compound & space group & theory & remark & energy of formation [eV/atom] \\
\hline
Y2HfAs3 & P-3m1 & PBEsol & - & -1.40 \\
ordered Mg$_{0.5}$Cd$_{0.5}$PbP$_{2}$ & I$\bar{4}$ & LDA & - & 0.00 \\
Al$_{5}$CuW$_{2}$ & P4/mmm & mBEEF & doubtful: it includes the strain energy of another functional's geometry & -0.17 \\
SnTl$_{2}$CaSe$_{4}$ & I$\bar{4}$2m & MACE-MPA-0 (machine-learned potential) & - & -0.78 \\
Cd2SiGePAs3 & P1 & MS0 & doubtful: it includes the strain energy of another functional's geometry & -0.12 \\
HfSc$_{2}$SrO$_{6}$ & P$\bar{3}$m1 & r2SCAN & - & -3.54 \\
CaLaPt & Cmcm & optB86b-vdW & doubtful: it includes the strain energy of another functional's geometry & -0.77 \\
Al$_{3}$Ti$_{6}$CN$_{2}$ & Cm & PBEsol & - & -1.11 \\
Zn4Cu & I4/mmm & HSE06 & - & -0.02 \\
ZnMg$_{5}$S$_{2}$Te$_{4}$ & Cm & PBEsol & - & -0.90 \\
RbGdIn2I6 & R3 & HSE06 & - & -1.25 \\
Au$_{2}$RaBr$_{6}$ & Immm & HSE06 & doubtful: it relaxed to a cell whose proportions differ from the given one's by over 8% & -0.91 \\
Ru$_{4}$LaCaP$_{4}$ & Cmmm & PET-OMat-S (machine-learned potential) & - & -0.98 \\
ordered W$_{0.5}$Mo$_{0.5}$Ru & Pmmm & HSE06 & doubtful: it includes the strain energy of another functional's geometry & 0.09 \\
Ge3S3Se2Te & P3m1 & r2SCAN & doubtful: it includes the strain energy of another functional's geometry & -0.13 \\
ordered Mg$_{0.5}$Cd$_{0.5}$Al$_{2}$O$_{4}$ & F$\bar{4}$3m & r2SCAN & - & -2.96 \\